DFT results

## interstitial H near the HfO2/Ga-terminated GaAs(001) interface, 0.1 Å into the amorphous HfO2 from interface 2, the lower cation-terminated (001) face of GaAs against HfO2, bonded to 1 O at charge +1, bonded to 1 Ga + 1 Hf at charge -1
DFT-HSE06 results
remark: one site in one model; a metastable level; the H stays a proton, with its electrons on the stack's own atoms; this method missed its lab check; includes rebonding
vertical level above valence band of GaAs (charge 0 to -1): 1.56 eV
relaxation energy after the vertical transition (charge 0 to -1): 0.98 eV
mass-weighted displacement ΔQ between the charge states (0/-1): 14.1 amu^½ Å